DFT results

We ran r2SCAN+rVV10 on Cs3Bi2NpS6 (C2/m) and found that its conduction-band effective mass is 0.78 mₑ. When Th3P4-type Th₃As₄ is calculated with r2SCAN+rVV10, the conduction-band effective mass is 0.35 mₑ. We ran r2SCAN+rVV10 on CdIBr (No. 156) and found that its conduction-band effective mass is 0.28 mₑ. When Li₂InSbS₄ (No. 10) is calculated with DFT (r2SCAN), the conduction-band effective mass is 0.51 mₑ. We ran r2SCAN+rVV10 on MgSiSe₃ (No. 14) and found that its conduction-band effective mass is 0.85 mₑ. When CaAg₃F₆ (No. 65) is calculated with DFT (r2SCAN), the conduction-band effective mass is 16.00 mₑ. When Na₃Li₃CrBr₈ (No. 12) is calculated with r2SCAN+U+rVV10, the conduction-band effective mass is 3.10 mₑ. When LuGaTeO₆ (No. 149) is calculated with DFT (r2SCAN), the conduction-band effective mass is 0.44 mₑ. We ran r2SCAN+rVV10 on C₁₂H₁₃NO₃ (No. 4) and found that its conduction-band effective mass is 11.00 mₑ. When PbCuScS₃ (No. 63) is calculated with DFT (r2SCAN), the conduction-band effective mass is 0.76 mₑ. We ran DFT (r2SCAN) on BaCuHg₂F₈ (No. 2) and found that its conduction-band effective mass is 0.58 mₑ. We ran DFT (r2SCAN) on YSbO3 (R3m) and found that its conduction-band effective mass is 0.70 mₑ. When Al₂GeO₄(OH)₂ (No. 15) is calculated with DFT (r2SCAN), the conduction-band effective mass is 0.46 mₑ. When CaGa₂As₂O₇ (No. 155) is calculated with DFT (r2SCAN), the conduction-band effective mass is 1.60 mₑ. We ran DFT (r2SCAN) on α-potassium tetrahydroaluminate and found that its conduction-band effective mass is 0.78 mₑ. We ran r2SCAN+U on sarcopside-type trinickel bis(orthophosphate) (No. 14) and found that its conduction-band effective mass is 7.60 mₑ.